O vacancy (V_O) in an MIM stack of amorphous HfO2 with TiN(001) electrodes, 5.2 more O atoms/nm², in a-HfO2, 9.7 Å from the outermost atomic plane of the electrode at interface 1, coordinated by 4 Hf, 8.6×10¹³ cm⁻²; r2SCAN (remark: one site in one model; only metastable here; includes a wider rearrangement of the stack; a lone defect's would differ; not checked against measurements); E_f at the electrode's E_F (O2 molecule reference) 3.40 eV; gettering energy of this site's O into the electrode on an inner N site, the N moving towards the interface or into it (negative if exothermic) 3.89 eV; ΔE(O: this site → nearer interface), negative if favorable 1.57 eV
Ti on Zr's site in a stack of monoclinic ZrO2(010) between TiN(001) electrodes with 5.5 more O per nm², 3.1 Å from the electrode's outer plane at interface 1, in the monoclinic ZrO2, at a site bonded to 7 O, 9.2×10¹³ per cm²; LAK (remark: one site in one model; not checked against measurements); formation energy at the electrode's Fermi level (against hcp Ti and hcp Zr) 1.19 eV
Y substituting for Hf in an orthorhombic Hf0.5Zr0.5O2 capacitor with TiN(111) electrodes and 5.6 additional O atoms per nm², 2.9 Å from the electrode surface plane at interface 1, coordinated by 7 O, 6.3×10¹³ cm⁻²; LAK (remark: one site in one model; not checked against measurements); formation energy at the electrode's Fermi level (against hcp Y and hcp Hf) -1.61 eV
Cl_O in a stack of (001)-oriented m-HfO2 between (001)-oriented Ti3AlC electrodes, 2.2 Å from the outermost atomic plane of the electrode at interface 1, coordinated by 2 Hf and 1 Ti, 7.5×10¹³ cm⁻²; HSE06 (remark: one site in one model; the defect moves or rebonds away from this site; run without spin; not checked against measurements); formation energy at the metal gate Fermi level, chemical potentials from Cl2 and O2 molecules 4.22 eV
interstitial oxygen in an m-HfO2(010) stack contacted on both sides by Mo(110) electrodes, 1.4 Å from the outermost electrode layer at interface 2, areal density 9.4×10¹³ cm⁻²; PBEsol (remark: one site in one model; not checked against measurements); E_f at the electrode's E_F (O2 molecule reference) -4.64 eV
Cl on O's site in a stack of amorphous HfO2 between TaN(001) electrodes, 2.0 Å from the outermost atomic plane of the electrode at interface 1, coordinated by 3 Hf and 1 Ta, 8.0×10¹³ cm⁻²; PBEsol (remark: one site in one model; not checked against measurements); formation energy at the metal gate Fermi level, chemical potentials from Cl2 and O2 molecules 3.97 eV
an O vacancy in a stack of amorphous HfO2 between Pt(111) electrodes, 3.7 Å from the electrode's outer plane at interface 2, in the amorphous HfO2, at a site bonded to 4 Hf, 9.9×10¹³ per cm²; r2SCAN (remark: one site in one model; includes another atom's leaving its site; includes a wider rearrangement of the stack; not checked against measurements); E_f at the electrode's E_F (O2 molecule reference) 2.43 eV; ΔE_scav for O from this site to an interstitial position in the bulk-like part of the electrode (< 0 favourable) 3.44 eV; ΔE(O: this site → nearer interface), negative if favorable 0.88 eV